DFT results

Task: estimate the RS-DDH result for SnB2TiO6 (R-3).
Answer: computed widest gap in the density of states around E_F 3.470 eV and computed energy of the lowest unoccupied state relative to the highest occupied state 3.470 eV